a-InGaZnO4 model prepared by cooling at 3 K/ps, O atom (bonded to 2 In and 1 Ga; to 3 In and 1 Ga without the defect; 2.63 Å from the defect) at an O vacancy (charge +2; the missing O was bonded to 2 In, 1 Ga and 1 Zn; nearest metals Zn at 2.3 Å, Ga at 2.3 Å, In at 2.4 Å, In at 2.4 Å and Zn at 3.7 Å); DFT-r2SCAN (remark: not checked against measurements; a learned potential made the glass; without the cell's charged background, about 0.2 eV higher per unit of positive charge; with the core hole its sign may differ); initial-state O 1s core-level binding energy shift relative to the O average in the defect-free film 0.17 eV; initial-state ΔBE(O 1s) vs. the same atom without the defect 0.11 eV